Calculated properties

| formula | system | method | remark | result |
|---|---|---|---|---|
| regular Si atom (as a self-trapping site) near the interface of HfO2/SiO2 on Si(001) (model 2) | 1.6 Å into the amorphous SiO2 from interface 3, the second interface of SiO2 with HfO2, at a site bonded to 4 O, Fermi level at the VBM of Si | HSE06 | one site in one model; not checked against measurements | formation energy from the neutral site as built (charge 0) 0.00 eV |
| extra nickel atom in porous organosilicate glass (SiCOH) with a 2:3 methyl-to-Si ratio | averaged over the lowest-energy site in each cell | r2SCAN+rVV10 on r2SCAN geometries | not checked against measurements; the glass is a bond-switching model | transition level above valence band (+2/+1) 1.05 eV; transition level above valence band (+1/0) 3.48 eV; transition level above valence band (0/-1) 5.23 eV |
| clean iridium (111) surface | ordered monolayer of the amine C12H27N (R-NH2 → RNH2*, R = dodecyl), areal density 3.93 nm⁻², 1-molecule supercell | r2SCAN+rVV10 on rev-vdW-DF2 geometries | not checked against measurements; a thicker slab probably binds a little more strongly | reaction energy per molecule (from the uncoated surface and the gas, negative if favourable) -2.31 eV |
| pre-reactive complex for the protonolysis reaction RuF5 + HI → RuF4I + HF in the gas phase | S = 3/2 | ωB97X-D3(BJ) | - | Ru-F distance (bond that the reaction breaks) 1.84 Å; Ru-F Mayer bond order (bond that the reaction breaks) 0.84; H-I distance (bond that the reaction breaks) 1.61 Å; H-I Mayer bond order (bond that the reaction breaks) 0.96; Ru-I distance (bond that the reaction forms) 2.78 Å; Ru-I Mayer bond order (bond that the reaction forms) 0.62 |